Compound; System; Functional; Cr-S distance (center to ligand) [Å]; S-Cr-S angle [degrees]
gaseous CrS3⁻; doublet, anion of: chromium trisulfide; ωB97X-D3(BJ); 2.036; 120